Computed values

[DFT (LDA)] Mo4Si10V (space group I4/mmm), P = 2.5 GPa: calculated energy band gap = 0.00 eV
[hybrid DFT (HSE06)] PbSSeSn (space group P-6m2): calculated energy band gap = 0.59 eV